PbHf₂KS₆ [C2/c, no. 15] by r²SCAN -> formation energy per atom -1.36 eV/atom
Pb₃Ag₇ [C2/m, no. 12] by GGA-PBEsol -> formation energy per atom 0.10 eV/atom
BaSiOSe2 [P212121] by HSE -> formation energy per atom -2.01 eV/atom
Sn₂GeCdSe₄ [Pm, no. 6] by HSE (remark: doubtful: it includes the strain energy of another functional's geometry) -> formation energy per atom -0.40 eV/atom
Pt₅Ni₃Si₄ [I-42m, no. 121], I-42m ordering, 75% unlike pairs by GGA-PBEsol -> formation energy per atom -0.65 eV/atom
Ga₄B₂As₅Sb [P3m1, no. 156] by r²SCAN -> formation energy per atom -0.07 eV/atom
MnP₂Se₂ [P-3m1, no. 164] by rMS-RPBEl (remark: doubtful: it includes the strain energy of another functional's geometry) -> formation energy per atom 0.18 eV/atom
ordered Ca₀.₅Ba₀.₅InCl₃ [R3, no. 146] by r²SCAN -> formation energy per atom -2.02 eV/atom
GaSnBi [I4mm] by GGA-PBEsol -> formation energy per atom 0.05 eV/atom
Ni₄In₃Co [P4/mmm, no. 123] by PET-OMat-S (machine-learned potential) -> formation energy per atom 0.00 eV/atom
Mg₂Hg₅S₇ [R-3m, no. 166] by GGA-PBEsol -> formation energy per atom -0.44 eV/atom
AlMo₄GeC₂ [P-6m2, no. 187] by HSE -> formation energy per atom -0.13 eV/atom
InYSTe [R-3m, no. 166] by rev-vdW-DF2 -> formation energy per atom -1.29 eV/atom
AgWBa₂O₆ [C2/m, no. 12] by r²SCAN -> formation energy per atom -2.38 eV/atom
Y2PdAg [Fm-3m] by r²SCAN -> formation energy per atom -0.62 eV/atom
LuYIn6 [P4/mmm] by LDA (remark: doubtful: it includes the strain energy of another functional's geometry) -> formation energy per atom -0.45 eV/atom